Q: What does DFT (r2SCAN) give for Zn2AuAgSr [Imm2, no. 44]?
A: The absorption of a small sphere in water (400 to 700 nm) is 24 μm²/μm³ and the absorption of a small sphere in water (700 to 1350 nm) is 3.3 μm²/μm³.

Q: What does DFT (r2SCAN) give for Ga2Zn2MgCa [P-3m1, no. 164]?
A: The quadrupole coupling size (Mg) is 0.665 MHz, the highest NQR line (Mg) is 0.200 MHz, the field gradient Vzz (Zn) is 5.89 ×10²¹ V/m², the field gradient's asymmetry (Zn) is 0.00, the quadrupole coupling size (Zn) is 17.4 MHz and the highest NQR line (Zn) is 5.22 MHz.

Task: estimate the DFT (r2SCAN) result for In4PdRh2 [I4/mmm, no. 139].
Answer: nearest neighbours (Pd–In) 2.77 Å and nearest neighbours (Rh–In) 2.77 Å

Q: What does r2SCAN+U give for Ba4Bi3FeO12 [Im-3m]?
A: The unscreened plasma energy of free electrons is 2.34 eV, the sunlight absorbed by an opaque piece is 78 %, the daylight through a 10 nm film is 68 % and the mean interband ε2 from 800 to 2500 nm is 2.6.

Task: estimate the r2SCAN+rVV10 result for Tb2BaS4 [Pnma, no. 62].
Answer: bulk over shear modulus 1.86, longitudinal sound speed 4.55 km/s, transverse sound speed 2.54 km/s, mean sound speed 2.83 km/s, Debye temperature 286 K and minimum lattice thermal conductivity 0.62 W/(m K)

Q: What does DFT (r2SCAN) give for UAgNa2S4 [P2/m, no. 10]?
A: The net moment is 0.0 μB per atom.

Task: estimate the DFT (r2SCAN) result for Ru2LaSi2 [I4/mmm, no. 139].
Answer: field gradient Vzz (La) -19.7 ×10²¹ V/m², field gradient's asymmetry (La) 0.00, quadrupole coupling size (La) 98.3 MHz, highest NQR line (La) 21.1 MHz, field gradient Vzz (Ru) 5.79 ×10²¹ V/m² and field gradient's asymmetry (Ru) 0.00

Task: estimate the r2SCAN+rVV10 result for CdCs2Br2F2 [I4/mmm, no. 139].
Answer: energy of formation -2.2 eV per atom

Task: estimate the DFT (r2SCAN) result for ZnCuCoZr2 [P21/m, no. 11].
Answer: resistivity times mean free path along worst axis 31.6 ×10⁻¹⁶ Ω m²

Task: estimate the r2SCAN+U result for V3Ga2O8 [C2/c, no. 15].
Answer: mean Bader charge (Ga) 1.95 e, mean Bader charge (V) 2.05 e and mean Bader charge (O) -1.26 e

Task: estimate the DFT (r2SCAN) result for Sm3MnAlS7 [P63].
Answer: field gradient Vzz (Mn) -0.29 ×10²¹ V/m², field gradient's asymmetry (Mn) 0.00, quadrupole coupling size (Mn) 2.35 MHz, highest NQR line (Mn) 0.704 MHz, field gradient Vzz (Al) -0.28 ×10²¹ V/m² and field gradient's asymmetry (Al) 0.00

Task: estimate the DFT (r2SCAN) result for Sn2PdSr [R-3m, no. 166].
Answer: quadrupole coupling size (Pd) 49.1 MHz, highest NQR line (Pd) 14.7 MHz, field gradient Vzz (Sn) -0.57 ×10²¹ V/m² and field gradient's asymmetry (Sn) 0.00

Task: estimate the DFT (r2SCAN) result for Mg3NiRh2In3 [P-62m].
Answer: electrons per atom (filled shells, Ni 3d) 9.0, band centre from the Fermi level (filled shells, Ni 3d) -1.69 eV, electrons per atom (filled shells, Rh 4d) 8.7, band centre from the Fermi level (filled shells, Rh 4d) -2.02 eV, electrons per atom (filled shells, In 5s) 1.3 and band centre from the Fermi level (filled shells, In 5s) -5.96 eV

Task: estimate the DFT (r2SCAN) result for Ir3CaBa4O12 [C2/m, no. 12].
Answer: energy of formation -2.1 eV per atom

Task: estimate the r2SCAN+rVV10 shifted to the HSE06 gap result for β-ReCl4 [P2/c].
Answer: computed onset above band gap 0.02 eV, onset of direct absorption at 10 per μm 2.72 eV, direct absorption at 589 nm 0.00 per μm and efficiency of an ideal solar cell 0.5 μm thick by direct absorption 14.0 %

Task: estimate the DFT (r2SCAN) result for Sr4RhZn3 [Pmm2].
Answer: width of hyperbolic range 0.00 eV and mean interband ε2 from 800 to 2500 nm 30

Q: What does DFT (r2SCAN) give for La3Ag2Si4 [C2/m]?
A: The elastic constant (C11) is 142 GPa, the elastic constant (C12) is 55.8 GPa, the elastic constant (C13) is 49.2 GPa, the elastic constant (C22) is 149 GPa, the elastic constant (C23) is 58.1 GPa and the elastic constant (C33) is 156 GPa.

Q: What does r2SCAN shifted to the HSE06 gap give for Cu2Na3O4 [P21/c, no. 14]?
A: The refractive index at 589 nm (at 5° from c) is 1.73, the refractive index at 589 nm (nearly perpendicular to the bc plane) is 2.38 and the refractive index at 589 nm (along b) is 3.03.

Q: What does r2SCAN+U give for BaMn3Fe3O11 [Cmcm]?
A: The mean electron mass is 3.60 electron masses.

Q: What does DFT (r2SCAN) give for Zr4AlC2S [P-6m2]?
A: The electrons per atom (filled shells, Zr 4d) is 2.9, the band centre from the Fermi level (filled shells, Zr 4d) is -2.86 eV, the electrons per atom (filled shells, Al 3p) is 2.2, the band centre from the Fermi level (filled shells, Al 3p) is -1.83 eV, the electrons per atom (filled shells, C 2p) is 3.3 and the band centre from the Fermi level (filled shells, C 2p) is -3.25 eV.

Q: What does DFT (r2SCAN) give for CaYSn2 [Amm2]?
A: The volume is 29 Å³ per atom.

Task: estimate the r2SCAN+U result for iron oxyfluoride [Pmc21, no. 26].
Answer: electron mass (along a) 13 m_e and electron mass (along c) 22 m_e

Task: estimate the DFT (r2SCAN) result for Mn3Ti2Si [P63/mmc, no. 194].
Answer: magnetisation 0.17 T and spin polarisation at Fermi level 19 %

Task: estimate the DFT (r2SCAN) result for Sm2OS2 [P21/c, no. 14].
Answer: shear modulus 43.2 GPa, Young's modulus 112 GPa, Poisson ratio 0.30, density 6.13 g/cm³, hydrostatic bulk modulus 92.2 GPa and universal anisotropy index 0.22